When C at the asymmetric 52.2° grain boundary (3 -4 0)/(2 -11 10) (Σ75) in CsCl-type RuAl (lowest arrangement found, 4.5 solute atoms per nm²) is calculated with RPBE (remark: not checked against measurements; the solute changed the boundary's structure; a lower structure may exist), the total segregation energy divided by the number of solute atoms (from the most stable site in bulk RuAl, negative if bound) is -1.16 eV.